Computed values

According to r2SCAN, Ge2CdS2Te (P-3m1) has a density of 5.600 g/cm³, a mean distance to the nearest neighbour of 2.780 Å, a lattice constant a of 3.996 Å, a lattice constant c of 9.638 Å and a mean distance from the Cd site to its 6 nearest neighbours of 2.764 Å. At the PBEsol level, Au3Ge (Imm2) shows a density of 15.63 g/cm³, a mean distance to the nearest neighbour of 2.560 Å, a lattice constant a of 3.246 Å, a lattice constant b of 9.452 Å, a lattice constant c of 4.596 Å and a shortest distance from Au to another atom of 2.551 Å. According to PBEsol, Rh2CoBi (I4/mmm) has a density of 13.06 g/cm³, a mean distance to the nearest neighbour of 2.741 Å, a lattice constant a of 4.021 Å, a lattice constant c of 7.454 Å and a mean distance from the Bi site to its 12 nearest neighbours of 2.775 Å. According to r2SCAN, Au3SbO4 (P-43n) has a density of 10.43 g/cm³, a mean distance to the nearest neighbour of 2.093 Å and a lattice constant a of 6.277 Å. According to r2SCAN, Ag5RhPt2 (P3m1) has a density of 13.24 g/cm³, a mean distance to the nearest neighbour of 2.799 Å, a lattice constant a of 2.799 Å, a lattice constant c of 19.08 Å and a mean distance from the Ag site to its 12 nearest neighbours of 2.847 Å. At the PBEsol level, delafossite copper indium oxide shows a density of 6.380 g/cm³, a mean distance to the nearest neighbour of 1.915 Å, a lattice constant a of 3.310 Å, a lattice constant c of 17.31 Å and a mean distance from the Cu site to its 2 nearest neighbours of 1.824 Å. When it is measured, a = 3.292, c = 17.388 Å (delafossite). At the PBEsol level, AuCuSb (P213) shows a density of 11.08 g/cm³, a mean distance to the nearest neighbour of 2.638 Å, a lattice constant a of 6.119 Å and a mean distance from the Cu site to its 4 nearest neighbours of 2.646 Å. According to r2SCAN, Y6Al2CN (P4/mmm) has a density of 4.526 g/cm³, a mean distance to the nearest neighbour of 2.604 Å, a lattice constant a of 4.828 Å, a lattice constant c of 9.656 Å and a mean distance from the Al site to its 12 nearest neighbours of 3.414 Å. According to r2SCAN, Hf2ZnAl (Amm2) has a density of 10.09 g/cm³, a mean distance to the nearest neighbour of 2.695 Å, a lattice constant a of 4.141 Å, a lattice constant b of 3.289 Å, a lattice constant c of 10.86 Å and a shortest distance from Zn to another atom of 2.536 Å. At the r2SCAN level, AuZn8 (I4/mmm) shows a density of 9.115 g/cm³, a mean distance to the nearest neighbour of 2.696 Å, a lattice constant a of 8.253 Å, a lattice constant c of 3.852 Å and a mean distance from the Zn site to its 12 nearest neighbours of 2.739 Å. According to PBEsol, Mn4PtPd2Ni3 (P4mm) has a density of 10.33 g/cm³, a mean distance to the nearest neighbour of 2.514 Å, a lattice constant a of 2.851 Å, a lattice constant c of 15.90 Å and a mean distance from the Mn site to its 12 nearest neighbours of 2.644 Å. According to PBEsol, ZrW2VSi4 (C2/m) has a density of 8.518 g/cm³, a mean distance to the nearest neighbour of 2.475 Å, a lattice constant a of 8.811 Å, a lattice constant b of 4.203 Å, a lattice constant c of 6.588 Å and a β of the conventional cell of 96.03 °. According to r2SCAN, SnNi3 (I4/mmm) has a density of 9.707 g/cm³, a mean distance to the nearest neighbour of 2.588 Å, a lattice constant a of 3.732 Å, a lattice constant c of 14.48 Å and a mean distance from the Sn site to its 12 nearest neighbours of 2.613 Å. According to r2SCAN, Sb (Im-3m) has a density of 7.527 g/cm³, a mean distance to the nearest neighbour of 3.268 Å, a lattice constant a of 3.773 Å and a mean distance from the Sb site to its 8 nearest neighbours of 3.268 Å. In the lab, Sb (hexagonal, R-3m) shows a density of 6.684 g/cm³ (298 K). At the r2SCAN level, InGa6Sb3As4 (R3m) shows a density of 5.420 g/cm³, a mean distance to the nearest neighbour of 2.533 Å, a lattice constant a of 4.195 Å, a lattice constant c of 72.28 Å and a mean distance from the Sb site to its 4 nearest neighbours of 2.645 Å. At the r2SCAN level, CrGa3 (I4/mmm) (remark: not the ground state) shows a density of 7.302 g/cm³, a mean distance to the nearest neighbour of 2.687 Å, a lattice constant a of 3.801 Å, a lattice constant c of 16.45 Å and a mean distance from the Ga site to its 12 nearest neighbours of 2.762 Å. At the r2SCAN level, ZrNi2Sn (P63/mmc) shows a density of 8.566 g/cm³, a mean distance to the nearest neighbour of 2.613 Å, a lattice constant a of 4.248 Å, a lattice constant c of 8.119 Å and a mean distance from the Sn site to its 6 nearest neighbours of 2.562 Å. As measured, ZrNi2Sn (MnCu2Al type (Heusler), Fm-3m) has a density of 8.82 g/cm³ (X-ray density, X-ray powder diffraction). According to PBEsol, Na2YAsO4 (P2/m) has a density of 4.416 g/cm³, a mean distance to the nearest neighbour of 2.270 Å, a lattice constant a of 5.681 Å, a lattice constant b of 3.306 Å, a lattice constant c of 5.796 Å and a β of the conventional cell of 109.0 °. According to r2SCAN+rVV10, MoSn3S7Te (P3m1) has a density of 4.881 g/cm³, a mean distance to the nearest neighbour of 2.568 Å, a lattice constant a of 3.612 Å, a lattice constant c of 24.21 Å and a mean distance from the Mo site to its 6 nearest neighbours of 2.488 Å. According to r2SCAN+D3(BJ), Sc2SSeTe (Pm) has a density of 4.392 g/cm³, a mean distance to the nearest neighbour of 2.639 Å, a lattice constant a of 6.693 Å, a lattice constant b of 3.873 Å, a lattice constant c of 9.762 Å and a β of the conventional cell of 100.9 °. According to PBEsol, BaMn2In2 (I4/mmm) has a density of 6.362 g/cm³, a mean distance to the nearest neighbour of 2.904 Å, a lattice constant a of 4.504 Å, a lattice constant c of 12.27 Å and a mean distance from the In site to its 5 nearest neighbours of 2.796 Å. According to r2SCAN, MgHfNi4 (F-43m) ((001) plane strained biaxially by -3.6%) has a density of 9.685 g/cm³, a mean distance to the nearest neighbour of 2.436 Å, a shortest distance from Mg to its first shell of neighbours of 2.723 Å, a longest distance from Mg to its first shell of neighbours of 2.903 Å and a strain normal to the (001) plane of 4.059 %. According to r2SCAN, TiMnIrPd (P42/mmc) has a density of 11.37 g/cm³, a mean distance to the nearest neighbour of 2.697 Å, a lattice constant a of 4.068 Å, a lattice constant c of 7.084 Å and a mean distance from the Pd site to its 8 nearest neighbours of 2.697 Å. At the r2SCAN level, Sc3In3Sb2S4 (P-1) shows a density of 4.804 g/cm³, a mean distance to the nearest neighbour of 2.640 Å, a lattice constant a of 6.702 Å, a lattice constant b of 6.921 Å, a lattice constant c of 7.315 Å and a mean distance from the S site to its 6 nearest neighbours of 2.900 Å. At the r2SCAN+D3(BJ) level, Sb3TeS2 (P-3m1) shows a density of 5.536 g/cm³, a mean distance to the nearest neighbour of 2.824 Å, a lattice constant a of 4.052 Å, a lattice constant c of 23.50 Å and a mean distance from the Sb site to its first shell of neighbours of 2.857 Å. According to HSE06, CaH2 (P4/nmm) has a density of 1.912 g/cm³, a mean distance to the nearest neighbour of 2.267 Å, a lattice constant a of 3.562 Å, a lattice constant c of 5.764 Å and a mean distance from the H site to its 3 nearest neighbours of 2.380 Å. In experiments on CaH2 (orthorhombic, Pnma), the density is 1.9 g/cm³ (calculated from unit cell). According to r2SCAN, ordered TiTe0.5Se0.5 (P-6m2) has a density of 6.537 g/cm³, a mean distance to the nearest neighbour of 2.660 Å, a lattice constant a of 3.557 Å, a lattice constant c of 7.009 Å and a mean distance from the Ti site to its 6 nearest neighbours of 2.701 Å. At the r2SCAN level, Zr4Cd (C2/m) shows a density of 6.957 g/cm³, a mean distance to the nearest neighbour of 3.079 Å, a lattice constant a of 10.97 Å, a lattice constant b of 3.276 Å, a lattice constant c of 7.789 Å and a β of the conventional cell of 125.5 °. According to rev-vdW-DF2, SnAs4Se7 (P-3m1) has a density of 5.688 g/cm³, a mean distance to the nearest neighbour of 2.728 Å, a lattice constant a of 3.875 Å, a lattice constant c of 21.80 Å and a mean distance from the As site to its 6 nearest neighbours of 2.748 Å. According to r2SCAN, Ni5Cu4In2Sb (P3m1) has a density of 9.389 g/cm³, a mean distance to the nearest neighbour of 2.548 Å, a lattice constant a of 4.215 Å, a lattice constant c of 10.33 Å and a mean distance from the In site to its first shell of neighbours of 2.688 Å. According to HSE06, K4SnPb3Br12 (I4/m) has a density of 3.996 g/cm³, a mean distance to the nearest neighbour of 3.079 Å, a lattice constant a of 11.41 Å, a lattice constant c of 11.85 Å and a mean distance from the K site to its 8 nearest neighbours of 3.784 Å. According to r2SCAN, Zr3TaNb8 (R3m) has a density of 8.410 g/cm³, a mean distance to the nearest neighbour of 2.888 Å, a lattice constant a of 5.502 Å, a lattice constant c of 27.07 Å and a mean distance from the Nb site to its 6 nearest neighbours of 2.755 Å.